Simulation summary

Calculations on substitutional Ru on Si sites at the (112)[1-10] symmetric tilt grain boundary of C11b-MoSi2 (one solute atom per 0.82 nm²) with RPBE (remark: not checked against measurements; the solute relaxes over 1 Å off that site) yield a segregation energy from a substitutional site in bulk MoSi2 (negative if bound) (most stable site) of -2.42 eV.